Calculations on the Na_Cu-v_Cu associate in cuprite Cu2O (in the q = -1 charge state) with DFT (r2SCAN) (remark: such values missed their lab check, which had only other elements) yield a Cu 2p binding-energy shift from the defect-free crystal in the initial-state approximation (average of 4 atoms 2.8 Å from the defect center) of -0.49 eV, a Cu 2p binding-energy shift from the defect-free crystal in the initial-state approximation (average of 4 atoms 3.3 Å from the defect center) of -0.55 eV and a Cu 2p binding-energy shift from the defect-free crystal in the initial-state approximation (average of 4 atoms 3.9 Å from the defect center) of -0.46 eV.